Simulation summary

wurtzite GaN (space group #186), nearest-neighbor Li_Ga–Hᵢ pair, charge 0, spin 1/2, about Cs symmetry, nucleus: Ga with 4 N at 1.94 to 1.95 Å, 3.53 Å from the atom with the most spin | PBEsol on HSE06 geometries (remark: the isotropic part lacks core polarization) | isotropic hyperfine parameter a(⁶⁹Ga): -15.2 MHz | Ga-69 dipolar hyperfine constant A_dip (A∥ = A_iso + 2A_dip): 0.56 MHz